At the HSE06 level, the H_i[0] defect in AgAu2Pd4 [P1, triclinic] (28-atom cell, from the pure elements) (remark: doubtful: it includes the strain energy of another functional's geometry) shows a ΔEf of -0.33 eV.
According to PBEsol, the V_As[0] defect in AlAsZr4 [P4/mcc, tetragonal] (24-atom cell, from the pure elements) has a ΔEf of 3.53 eV.
According to vdW-DF3-opt1, the V_Sn[0] defect (site 2 of 8) in CSi7Sn8 [P1, triclinic] (32-atom cell, from the pure elements) (remark: doubtful: it includes the strain energy of another functional's geometry) has a ΔEf of 1.38 eV.
According to PBEsol, the V_Ti[0] defect in NiTi2W [Fm-3m, cubic] (32-atom cell, from the pure elements) has a ΔEf of 4.11 eV.
According to BEEF-vdW, the Mg_i[0] defect in InMg5Rh4 [P4/mmm, tetragonal] (40-atom cell, from the pure elements) (remark: doubtful: it includes the strain energy of another functional's geometry) has a ΔEf of 3.65 eV.
According to PET-OMat-S (machine-learned potential), the V_Pt[0] defect (site 1 of 5) in CoPt5 [Amm2, orthorhombic] (36-atom cell, Co-rich) has a ΔEf of 0.90 eV.
According to r2SCAN+D4, the In_P[0] defect (site 5 of 6) in Al4GaInP6 [P3m1, trigonal] (36-atom cell, from the pure elements) (remark: doubtful: it includes the strain energy of another functional's geometry) has a ΔEf of 4.40 eV.
At the r2SCAN level, a neutral Nb vacancy (next to 1 Ga, 2 Nb and 3 Sn) in Nb10Ga3Sn3 [P1] (32-atom cell, from the pure elements) shows a ΔEf of 1.85 eV.
According to vdW-DF2, the V_Ni[0] defect in perovskite F3KNi (40-atom cell, from the pure elements) (remark: doubtful: it includes the strain energy of another functional's geometry) has a ΔEf of 3.62 eV.
At the r2SCAN level, the C_i[0] defect in C3Nb2Zr2 [R3m, rhombohedral] (28-atom cell, from the pure elements) shows a ΔEf of -2.38 eV.
According to SCAN+rVV10, the Vac_Ir[0] defect (site 1 of 3) in Ir3Ru3V2 [Pm, monoclinic] (32-atom cell, from the pure elements) (remark: doubtful: it includes the strain energy of another functional's geometry) has a ΔEf of 3.44 eV.
According to PET-MAD-S 1.6 (machine-learned potential), the V_Ga[0] defect (site 3 of 4) in Al3As3Ga4P4 [Imm2, orthorhombic] (28-atom cell, from the pure elements) has a ΔEf of 4.15 eV.
At the r2SCAN+SOC level, the Mo_Ir[0] defect in Ir2MoRu4W [Amm2, orthorhombic] (32-atom cell, from the pure elements) (remark: doubtful: it includes the strain energy of another functional's geometry) shows a ΔEf of 1.27 eV.
According to r2SCAN, a neutral Hf vacancy (site 3 of 3) in Hf6TiC7 [R-3m] (42-atom cell, from the pure elements) has a ΔEf of 9.98 eV.
According to optB88-vdW, the Te_Sb[0] defect (site 2 of 3) in SbScSeTe2 [P1, triclinic] (30-atom cell, from the pure elements) (remark: doubtful: it includes the strain energy of another functional's geometry) has a ΔEf of 0.98 eV.
According to PBEsol, the V_As[0] defect (site 3 of 5) in Al7As5InP3 [Cm, monoclinic] (48-atom cell, from the pure elements) has a ΔEf of 4.00 eV.
At the optPBE-vdW level, a neutral Ga-on-Sb antisite (site 5 of 6) in InGa4AlSb6 [Pm] (24-atom cell, from the pure elements) (remark: doubtful: it includes the strain energy of another functional's geometry) shows a ΔEf of 0.74 eV.
According to PBEsol, the V_S[0] defect (site 1 of 2) in Cd2SSe [P-1, triclinic] (36-atom cell, from the pure elements) (remark: doubtful) has a ΔEf of 1.72 eV.
At the vdW-DF-C09 level, the Li_i[0] defect in O6RuScSr2 [R-3, rhombohedral] (30-atom cell, from the pure elements) (remark: not the ground state; doubtful: it includes the strain energy of another functional's geometry) shows a ΔEf of -0.53 eV.
At the PBEsol level, a neutral O vacancy (site 2 of 3) in LiLa2ReO6 [P21/c] (40-atom cell, from the pure elements) shows a ΔEf of 5.20 eV.
At the PET-OMat-S (machine-learned potential) level, the V_Te[0] defect (next to 1 Cd, 1 Hg and 2 Zn) in CdHgTe4Zn2 [Amm2, orthorhombic] (32-atom cell, from the pure elements) shows a ΔEf of 1.58 eV.
According to PBEsol, the Co_Fe[0] defect (site 5 of 5) in B4CoFe7 [Amm2, orthorhombic] (36-atom cell, from the pure elements) has a ΔEf of 0.13 eV.
At the r2SCAN+SOC level, the V_Mg[0] defect in MgSn2Y [P4/mmm, tetragonal] (32-atom cell, from the pure elements) shows a ΔEf of 0.53 eV.
According to PBEsol, a neutral Hg interstitial in Cd5Hg3S4Se4 [R3m] (48-atom cell, from the pure elements) has a ΔEf of 1.58 eV.